Computed values

| Compound | System | Functional | Remark | Segregation energy from a substitutional site in bulk RhAl (negative if bound) (most stable site) [eV] |
|---|---|---|---|---|
| Nb substituting for Al at the Σ3 (111)[1$\bar{1}$0] symmetric tilt grain boundary in RhAl with the CsCl structure | one segregated atom for every 0.61 nm² of boundary | RPBE | not checked against measurements | -0.38 |